{"formula": "interstitial H in amorphous InGaZnO4 of low density (5.53 g/cm³)", "case": "168-atom sample no. 3", "xc": "HISS + transition-state theory with r²SCAN prefactors", "remark": "a learned potential made the glass; the activation energy is too high, to judge by measurements; the highest saddle's energy is only estimated", "Arrhenius activation energy of the defect diffusivity (q = +1, 100–400 °C) [eV]": 1.43, "log10 of the diffusion pre-exponential factor D0 in cm²/s, charge state +1, 100 to 400 °C": -2.3}